C2H2BClF3N [P-1, No. 2], pressure: 1.5 GPa; rVV10 (remark: without LO-TO splitting); highest-frequency Γ mode without LO–TO splitting 3078 cm⁻¹
ScPd2Al3 [P6/mmm, No. 191]; r2SCAN (remark: without LO-TO splitting); highest-frequency Γ mode without LO–TO splitting 506 cm⁻¹